With hybrid DFT (HSE06), we obtain for Eu3Ta2O8 in I4_1/a a computed band gap of 1.76 eV.

With isotropic Eliashberg theory in r2SCAN, we obtain for Na2Mg2N in R-3m a superconducting temperature by isotropic Eliashberg theory in r2SCAN of 0.0 K.

Calculations on YIrO5 in C2/c with DFT (r2SCAN) yield an energy of formation of -1.68 eV per atom.

With DFT (r2SCAN), we obtain for Ba3Ca4Ru in C2/m a spin polarisation of the current, negative for the minority spin of 0.00 %, a lowest plasma frequency of any direction of 0.90 eV, a highest plasma frequency of any direction of 1.62 eV, a resistivity times mean free path of 61.2 10⁻¹⁶ Ω m², a resistivity times mean free path, along the best axis of 42.9 10⁻¹⁶ Ω m² and a resistivity times mean free path, along the worst axis of 117.7 10⁻¹⁶ Ω m².

With DFT (r2SCAN), we obtain for CsAlO2 in C2/c an energy of formation of -2.64 eV per atom.

With r2SCAN+rVV10, we obtain for Cu3In in Pm-3m a volume of 13.6 Å³ per atom.

With DFT (r2SCAN), we obtain for Os2Ir3 in R-3m an energy of formation of 0.04 eV per atom.

With r2SCAN+U, we obtain for GdNi2O4 in P21/c (remark: the magnetic order is undecided) a largest atomic moment of 6.85 μB, a magnetisation of 0.00 T and a lead of parallel spins over the best other order of -2.7 meV per magnetic atom.

With DFT (r2SCAN), we obtain for HfTi4N5 in I4/m an energy of formation of -1.93 eV per atom.

Calculations on Ca2CuTaO6 in P2_1/c with r2SCAN+U yield a bulk modulus of 169 GPa.

Calculations on Ni2Ir2Pt in I4/mmm with DFT (PBEsol) yield a computed band gap of 0.00 eV.

Calculations on Zn3GeAs2Se2 in P-4m2 with r2SCAN+rVV10 yield a net moment of 0.00 μB per atom.

With r2SCAN+rVV10, we obtain for Mo3As2Te2 in R3m a net moment of 0.00 μB per atom.

Calculations on Sc4CON2 in R-3m with DFT (r2SCAN) yield a net moment of 0.00 μB per atom.

Calculations on MgAl7 in Fm-3m (spin-orbit: if heavy) with DFT (r2SCAN) yield a logarithmic mean energy of the phonons that couple of 26.8 meV, a London penetration depth without defects in r2SCAN, with any correction for spin-orbit coupling of 23 nm, a coherence length without defects in r2SCAN, with any correction for spin-orbit coupling of 5660 nm and a product of λ and the phonons' mean square energy in r2SCAN, with any correction for spin-orbit coupling of 323 meV².

With DFT (r2SCAN), we obtain for Cu7Zn2Al in Amm2 a density of 8.32 g/cm³, an energy above competing phases of 1 meV/atom, a cohesive energy of 3.51 eV/atom and a states at Fermi level of 0.27 per eV per atom.

Calculations on a (011)-oriented surface of Ca2OBr2 in P2_1/c with DFT (r2SCAN) yield a surface energy of 0.34 J/m².

With DFT (r2SCAN), we obtain for ScRu2Ge2 in Pbcm a volume of 15.6 Å³ per atom.

Calculations on GeTe4 in I-42d with r2SCAN+rVV10 yield a bulk modulus of 16 GPa.

With DFT (r2SCAN), we obtain for TiTa3 in C2/m a bulk modulus of 174 GPa.

Calculations on Bi2Hg4TaF12 in P1 with r2SCAN+rVV10 yield an energy of formation of -2.34 eV per atom.

With DFT (r2SCAN), we obtain for LiBi3 in Pmmm a volume of 29.4 Å³ per atom.

Calculations on Ni5O8 in P2/m with r2SCAN+U yield a bulk modulus of 81 GPa.

With hybrid DFT (HSE06), we obtain for K8Bi3Ta5O24 in C2/m a density of 6.04 g/cm³ and an energy above competing phases of 27 meV/atom.

Calculations on a (12-32)-oriented surface of α-GeTe with r2SCAN+rVV10 yield a surface energy of 0.46 J/m².

With DFT (r2SCAN), we obtain for a (010)-oriented surface of B2CN in Pmma a work function of 5.03 eV.

Calculations on Tl2Hg4AlBr4Cl5 in P1 with HSEsol yield a computed least direct gap of 3.86 eV, a computed band gap with spin-orbit coupling of 3.70 eV, a density of 5.47 g/cm³ and an energy above competing phases of 31 meV/atom.

With r2SCAN, with a core hole, we obtain for Rb3ScTe3 in C2/m (element: Te) a mean Te 3d5/2 binding energy with a core hole of 571.31 eV and a range of the Te 3d5/2 binding energies over the sites of 0.48 eV.

With r2SCAN+rVV10, we obtain for Sn2SbSe in R-3m a bulk modulus of 58 GPa.

Calculations on BiAl2S4 in P4/nnc with DFT (r2SCAN) yield a bulk modulus of 25 GPa.

Calculations on K4ZnBi2 in R-3m (temperature: 300) with r2SCAN+rVV10 yield a lattice thermal conductivity in its best direction at 300 K by the Boltzmann equation in r2SCAN of 0.83 W/(m K), a mean lattice thermal conductivity with one isotope of each element at 300 K by the Boltzmann equation in r2SCAN of 0.81 W/(m K), a share of the heat-carrying phonons' scattering that is by four-phonon collisions at 300 K by the Boltzmann equation in r2SCAN of 13.4 %, a free path beyond which half of the heat is carried at 300 K by the Boltzmann equation in r2SCAN of 15.1 nm, a lattice thermal conductivity along a at 300 K by the Boltzmann equation in r2SCAN of 0.83 W/(m K) and a lattice thermal conductivity along b at 300 K by the Boltzmann equation in r2SCAN of 0.83 W/(m K).

With G0W0@r2SCAN (with r2SCAN's spin-orbit coupling added), we obtain for thortveitite-type In2Ge2O7 a computed least direct gap by G0W0 with spin-orbit coupling of 4.81 eV and a computed excess of the least direct gap over the band gap by G0W0 with spin-orbit coupling of 0.00 eV.